First-principles data

Q: What does r²SCAN give for a (11-20) slab of Cu4 Na1 S4 (No. 164) (5.6 Å film)?
A: The mean distance to the nearest neighbour is 2.231 Å, the distance between the film's outermost nuclei is 4.343 Å and the shortest distance between two atoms is 2.036 Å.

Task: estimate the r²SCAN result for a substitutional scandium impurity at the hafnium site (site 1 of 2) in Hf2 Nb1 Si8 Ti1 (No. 6) (1 in 4).
Answer: density of states within about 0.4 eV of the Fermi level 0.298 states/eV per atom